## Li3La7(BO3)8 (P1), gap: HSE06, wavelength: 266, thickness: 500
r2SCAN with independent particles and HSE06's gap, at long wavelengths results
static refractive index in the independent-particle approximation: 1.80
long-wavelength birefringence in the independent-particle approximation: 0.059